rhombohedral GaAlO3 (11-20) surface (R-3), 4.9 Å thin film by revPBE+D3(BJ) -> ionization energy 6.6 eV
rhombohedral CoCuSi4 (11-20) surface (R-3m), 5.8 Å thin film by PBE -> density of states within about 0.2 eV of the Fermi level 0.521 states/eV per atom